{"formula": "Sn", "sg": "Cmcm", "xc": "PET-OMat-S (machine-learned potential)", "modulus of rigidity (Hill average) [GPa]": 15.78, "Young's modulus (Voigt–Reuss–Hill average) [GPa]": 40.42, "VRH Poisson's ratio": 0.280, "empirically estimated Vickers hardness [GPa]": 2.383, "longitudinal wave velocity of the polycrystalline aggregate [km/s]": 3.238, "shear sound speed (polycrystalline) [km/s]": 1.789, "experiment": "Sn (I41/amd): Young's modulus 44.3 GPa (298 K, commercially pure), Vickers hardness 5 kgf/mm², longitudinal speed of sound 3.43 km/s, transverse speed of sound 1.67 km/s (298 K); Sn (body-centred tetragonal, I41/amd): shear modulus 19 GPa; Sn (tetragonal, I41/amd): Poisson's ratio 0.33 (298 K)"}
{"formula": "RhAuIn4", "sg": "P4/mmm", "xc": "SevenNet-0 (machine-learned potential)", "modulus of rigidity (Hill average) [GPa]": 15.49, "Young's modulus (Voigt–Reuss–Hill average) [GPa]": 43.30, "elastic stiffness coefficient c11 [GPa]": 95.06, "elastic stiffness coefficient c12 [GPa]": 60.70, "elastic stiffness coefficient c13 [GPa]": 59.10, "elastic stiffness coefficient c33 [GPa]": 85.21}